| Compound | Symmetry | System | Method | Result |
|---|---|---|---|---|
| InNbN2 | P63/mmc | elements: metals | r²SCAN | ΔE for the lowest-energy site swap of two unlike atoms 2.72 eV |
| monoclinic AlIrLa₂O₆ | P2₁/c | - | PBEsol | density 8.46 g/cm³; energy relative to competing phases 72 meV atom⁻¹ |
| orthorhombic N₃Nb₂Ti₂ | Pmma | - | r²SCAN | atomic volume 11.2 Å^3/atom |
| rhombohedral MgN₂Ti | R3̄m | - | PBEsol | calculated energy band gap 0.29 eV |
| hexagonal AgAu₂Ga₃O₁₅Sc₆ | P6̄m2 | - | HSE06 | calculated energy band gap 2.68 eV |
| tetragonal As₄HfMgSc₂ | I4/mmm | - | r²SCAN | bulk modulus K 91 GPa |
| tetragonal C₃₁Si₃₂ | P4̄2m | - | HSE06 | calculated energy band gap 0.69 eV |
| cubic LiNa₇(110) surface | Fm3̄m | - | r²SCAN | E_surf 0.27 J/m² |
| sodalite-type Al₆O₁₂SeSr₄ | - | - | r2SCAN+U, at the ground state's structure | estimated energy separation from the Ce³⁺ 5d state to the conduction band minimum 0.15 eV |
| orthorhombic Ba₆Ga₂O₁₂Te | Fmmm | - | HSE06 | calculated energy band gap 3.93 eV |
| cubic C₂NbTa(100) surface | Fd3̄m | - | r²SCAN | E_surf 1.56 J/m² |
| rhombohedral B₂Be₃N₂O₃ | R3m | - | r²SCAN | atomic volume 6.4 Å^3/atom |
| perovskite FeO₃Sr | - | neutral oxygen vacancy defect | r2SCAN+U | vacancy-induced change in total magnetic moment 1.95 μB |
| KNbN2 | P41212 | - | HSE06 | calculated energy band gap 2.67 eV |
| tetragonal Ag₈Hf₁₆NiTe₇ | P4mm | - | r²SCAN | atomic volume 22.3 Å^3/atom |
| cubic MgPt₃(111) surface | Pm3̄m | - | r2SCAN+rVV10 | electron work function 4.90 eV |
| rhombohedral C₂HfTa(101̄4) surface | R3̄m | slab: large | the study of adsorption in BEEF-vdW (on RPBE's structures) | σ_BEEF-vdW(ΔE_ads(H)) 0.11 eV |
| cubic Ca₃O₄Zn | I4̄3m | - | r²SCAN | density 4.08 g/cm³; energy relative to competing phases 73 meV atom⁻¹; atomisation energy per atom 5.14 eV atom⁻¹ |
| cubic HfW₇ | Im3̄m | - | r²SCAN | atomic volume 16.3 Å^3/atom |
| tetragonal BaKMnO₆U | P4/nmm | - | r²SCAN | calculated energy band gap 1.21 eV |
| cubic AuTa₂W | Fm3̄m | - | r²SCAN | density 17.88 g/cm³; energy relative to competing phases 249 meV atom⁻¹; atomisation energy per atom 6.73 eV atom⁻¹; DOS(EF) 0.57 per eV per atom |
| monoclinic O₆ReTa | P2₁ | - | r²SCAN | density 7.14 g/cm³; energy relative to competing phases 6 meV atom⁻¹; atomisation energy per atom 6.34 eV atom⁻¹ |
| monoclinic AlAs₂Cd₂GaS₂ | P2₁ | - | r²SCAN | shallow-donor binding energy in the hydrogenic effective-mass approximation 16.3 meV; orbit radius of a donor electron in the hydrogenic model 41.9 Å; ε_static (point-charge screening) 10.5 |
| La6Nd4Ir23 | R-3m | - | r²SCAN | atomic volume 18.7 Å^3/atom |
| monoclinic Cd₅Cu₂InS₈ | P2 | - | r²SCAN | atomic volume 23.2 Å^3/atom |
| trigonal CdN₄ZnZr₂ | P3m1 | - | HSE06 | formation enthalpy -0.91 eV atom⁻¹ |
| Na2LuBiTe4 | R-3m | - | r2SCAN+rVV10 | formation enthalpy -1.06 eV atom⁻¹ |
| LaGaAl44Si14 | P4/m | - | r²SCAN | density 3.12 g/cm³; energy relative to competing phases 187 meV atom⁻¹; atomisation energy per atom 3.69 eV atom⁻¹; DOS(EF) 0.37 per eV per atom |
| Mg23RuMo8O48 | P1 | - | HSE06 | calculated energy band gap 2.33 eV |
| PbSb2O6-type CaO₆Sb₂ | - | - | PBE0 | formation enthalpy -1.93 eV atom⁻¹ |
| orthorhombic Ca₂Pd₂Sb | Immm | - | PBEsol | elastic shear modulus 32 GPa; modulus of elasticity 83 GPa |
| C49 TiSi2 | Cmcm | (101) surface | r²SCAN | E_surf 1.72 J/m² |